{"compound": "θ-Al2O3", "space_group": "C2/m", "system": "vacancy of Al, charge -2, spin 1/2, on the Al site with 4 O at a mean 1.77 Å, about Cs symmetry, nucleus: Al with 6 O at 1.80 to 2.09 Å, part of the defect, 6.34 Å from the atom with the most spin", "method": "DD-PBE0 on HSE06 geometries", "remark": "the isotropic part lacks core polarization", "²⁷Al isotropic hyperfine coupling constant [MHz]": -0.03, "²⁷Al dipolar hyperfine coupling b (A_∥ = a_iso + 2b) [MHz]": 0.07}